Computed values

Formula, Symmetry, Method, Result
CsLi2CeBr6, R-3, r2SCAN+U, average net Bader charge per Cs atom 0.89 e; average net Bader charge per Li atom 0.92 e; average net Bader charge per Ce atom 2.00 e; average net Bader charge per Br atom -0.79 e
orthorhombic Mn3 P2 Pd1, "Pmc21, #26", r2SCAN meta-GGA, average net Bader charge per Mn atom 0.87 e; average net Bader charge per Pd atom -0.40 e; average net Bader charge per P atom -1.10 e
rhombohedral K4 S8 Sc1 Y3, "R-3m, #166", r2SCAN+rVV10, average net Bader charge per K atom 0.80 e; average net Bader charge per Y atom 2.03 e; average net Bader charge per Sc atom 1.91 e; average net Bader charge per S atom -1.40 e
Sn(SO4)2, C2/m, r2SCAN+rVV10, average net Bader charge per Sn atom 2.68 e; average net Bader charge per S atom 4.00 e; average net Bader charge per O atom -1.33 e